DFT results

Q: What does DFT (PBE) give for the (001) surface of ReOs (space group Pmma)?
A: The surface energy is 3.0 J/m².

Task: estimate the DFT (PBE) result for the (001) surface of Th-Ni compound ThNi (space group Pnma) (NSP calculation).
Answer: surface energy 1.2 J/m²

Task: estimate the DFT (PBE) result for the (111) surface of CsBaPt4 (space group F-43m).
Answer: surface energy 0.6 J/m²

Q: What does DFT (PBE) give for the (010) surface of potassium nickel selenide KNi4Se2 (space group Cmmm) (alternative termination)?
A: The surface energy is 0.5 J/m².

Task: estimate the DFT (PBE) result for the (001) surface of V-Ni compound VNi (space group P4/mmm) (NSP calculation).
Answer: surface energy 2.7 J/m²

Q: What does DFT (PBE) give for the (001) surface of Cs2Cu6Au9 (space group P4/mmm) (another cut)?
A: The surface energy is 0.5 J/m².

Task: estimate the r2SCAN+rVV10 result for the (131) surface of potassium calcium iodide KCaI3 (space group Cmcm).
Answer: surface energy 0.3 J/m²

Task: estimate the r2SCAN meta-GGA result for the (13-1) surface of Nb3Os2CuSn3 (space group Cc) (remark: may be polar).
Answer: surface energy 1.9 J/m²

Q: What does r2SCAN meta-GGA give for the (100) surface of beta-Zr (space group Im-3m)?
A: The surface energy is 1.5 J/m².
Measurements on Zr (α (hcp), P63/mmc) find a mean surface energy of 1.9 J/m².

Task: estimate the r2SCAN meta-GGA result for the (11-21) surface of cerium rhodium boride CeRh3B2 (space group P6/mmm).
Answer: surface energy 1.9 J/m²

Q: What does r2SCAN+rVV10 give for the (10-1) surface of C2La3N2 (space group C2/m)?
A: The surface energy is 0.9 J/m².

Task: estimate the r2SCAN meta-GGA result for the (201) surface of Ir-Ga compound IrGa (space group P213).
Answer: surface energy 1.9 J/m²

Q: What does r2SCAN meta-GGA give for the (103) surface of lithium beryllium oxide Li2BeO2 (space group I-42d) (remark: may be polar)?
A: The surface energy is 1.0 J/m².

Q: What does r2SCAN meta-GGA give for the (001) surface of potarite (PdHg) (space group P4/mmm)?
A: The surface energy is 1.1 J/m².

Q: What does r2SCAN+rVV10 give for the (110) surface of AlTaO4 (space group I41md)?
A: The surface energy is 1.6 J/m².

Q: What does DFT (PBE) give for the (100) surface of inverse perovskite Ce3InN?
A: The surface energy is 1.0 J/m².

Task: estimate the r2SCAN+rVV10 result for the (112) surface of thorium platinum silicide ThPtSi (space group I41md).
Answer: surface energy 1.6 J/m²

Q: What does r2SCAN+rVV10 give for the (101) surface of palladium copper hydride PdCuH (space group P4/mmm)?
A: The surface energy is 1.1 J/m².

Task: estimate the r2SCAN meta-GGA result for the (0001) surface of AsS2Ta (space group R-3m).
Answer: surface energy 0.0 J/m²

Task: estimate the DFT (PBE) result for the (0001) surface of CsSSe3Ti2 (space group R-3m) (alternative termination).
Answer: surface energy 0.4 J/m²

Task: estimate the DFT (PBE) result for the (10-10) surface of Pd-Cu compound PdCu2 (space group P-3m1).
Answer: surface energy 1.5 J/m²

Task: estimate the r2SCAN meta-GGA result for the (110) surface of Na-Hf-Os-Bi compound NaHf4OsBi2 (space group I4/mcm) (alternative termination).
Answer: surface energy 0.7 J/m²

Q: What does r2SCAN+rVV10 give for the (001) surface of Ir4Hg2B3 (space group Amm2)?
A: The surface energy is 0.6 J/m².

Q: What does r2SCAN meta-GGA give for the (111) surface of LaIn3 (space group Pm-3m)?
A: The surface energy is 0.7 J/m².

Task: estimate the DFT (PBE) result for the (0001) surface of cesium yttrium telluride CsY2Te3 (space group P-3m1).
Answer: surface energy 0.3 J/m²

Q: What does r2SCAN+rVV10 give for the (01-12) surface of F6H3Rh (space group R-3)?
A: The surface energy is 0.4 J/m².

Q: What does r2SCAN+rVV10 give for the (20-1) surface of BrInTe (space group P21/c)?
A: The surface energy is 0.2 J/m².

Task: estimate the r2SCAN+rVV10 result for the (100) surface of lutetium mercury sulfide Lu2HgS4 (space group Fd-3m).
Answer: surface energy 0.7 J/m²

Task: estimate the r2SCAN+rVV10 result for the (100) surface of lanthanum aluminum nitride LaAlN2 (space group P21/c).
Answer: surface energy 0.9 J/m²

Task: estimate the r2SCAN meta-GGA result for the (101) surface of samarium platinum germanide SmPtGe (space group Pnma).
Answer: surface energy 1.1 J/m²

Task: estimate the r2SCAN+rVV10 result for the (001) surface of potassium palladium germanide KPdGe (space group P4/nmm).
Answer: surface energy 0.2 J/m²

Q: What does r2SCAN meta-GGA give for the (100) surface of SmAlO3 (space group Pnma)?
A: The surface energy is 1.8 J/m².